DFT results

| formula | space group | theory | remark | result | expt. |
|---|---|---|---|---|---|
| C₁₈H₁₄N₄O₂S | P1̄ | HSE | - | computed least direct gap 2.29 eV; computed band gap with spin-orbit coupling 2.27 eV | - |
| FrLiAm2O4 | Cmcm | HSE | - | computed least direct gap 1.71 eV | - |
| Tl2NpBr2Cl4 | C2/m | r2SCAN+U | - | computed least direct gap 2.17 eV; computed band gap with spin-orbit coupling 2.08 eV | - |
| RhPrBa₃O₆ | R3̄c | HSE | 4f levels left out | computed least direct gap 3.64 eV | - |
| TiAgKBr₆ | P3̄1c | HSE | - | computed least direct gap 2.08 eV; computed band gap with spin-orbit coupling 2.05 eV | - |
| GdHBrCl | P-3m1 | HSE | - | computed least direct gap 4.89 eV | - |
| Cs(NH3)OH | P21/c | HSE | - | computed least direct gap 5.89 eV; computed band gap with spin-orbit coupling 5.86 eV | - |
| BiPbKSe₃ | P2₁/m | r2SCAN+rVV10 | - | computed least direct gap 1.47 eV; computed band gap with spin-orbit coupling 0.68 eV | BiPbKSe3 (cubic, Fm-3m): band gap = 0.58 eV |